Simulation summary

| Compound | Space group | Case | experimental value | Functional | Remark | Result |
|---|---|---|---|---|---|---|
| HfNF | Pmmn | - | - | HSE06 | - | theoretical minimum vertical gap between the valence and conduction bands 3.46 eV |
| Na<sub>6</sub>O<sub>4</sub> | C2/m, #12 | - | - | r2SCAN+rVV10 | - | magnetic moment per atom 0.0 Bohr magnetons per atom |
| CsHgScSe<sub>3</sub> | Cmcm, #63 | gap: own, wavelength: 2000, thickness: 500 | - | r2SCAN+rVV10 with independent particles and r2SCAN+rVV10's gap, at long wavelengths | - | index of refraction n(λ → ∞) at the independent-particle level 2.67; Δn(ω→0) in the IPA 0.378 |
| orthorhombic F<sub>2</sub>Sn | - | - | - | the Bethe-Salpeter equation (on r2SCAN's bands) | - | BSE-calculated electron–hole binding energy of the lowest-lying spin-singlet exciton 0.835 eV; energy separation from S<sub>1</sub> to the first bright excitonic state 16 meV; energy difference ΔE between the first non-dark singlet state and the lowest singlet state 16 meV; total oscillator strength of the lowest bright exciton 6.44 per nm³; oscillator strength f of the lowest-energy bright exciton, maximized over light polarization 19.3 per nm³; singlet–triplet exchange splitting of the lowest exciton 873.4 meV |
| FI<sub>2</sub>KO<sub>5</sub> | Pc, #7 | - | - | r²SCAN | - | ε<sub>elec</sub> from r2SCAN 3.17 |
| DySc(BO3)2 | C2 | - | - | HSE06 | 4f levels left out | theoretical VBM–CBM gap 6.6 eV |
| BF<sub>4</sub>K | F-43m, #216 | - | BF4K (Pnma): formation enthalpy -1887 kJ/mol (single crystal, 298 K, reaction calorimetry) | r2SCAN+rVV10 | - | formation energy -3.2 eV/atom |
| Al<sub>4</sub>CdZnZr<sub>2</sub> | P4/mmm, #123 | - | - | r²SCAN | - | volume per atom 18 Å³ per atom |